First-principles data

Crystal  Space group  Theory  PV cell efficiency (lamp illumination) [%]  FF (lamp illumination) [%]  I_sc per watt of incident lamp light [mA/W]  Open-circuit photovoltage under lamp light [V]
Mg2Cd2Te3Se  C2  a photovoltaic cell's simulation (drift-diffusion, with HSE06's gap and AMSET on r2SCAN's bands)  13.5  82  142  1.16
Cu₃Ga₃Te₄Se₂  C2, #5  a photovoltaic cell's simulation (drift-diffusion, with HSE06's gap and AMSET on r2SCAN's bands)  11.9  66  450  0.40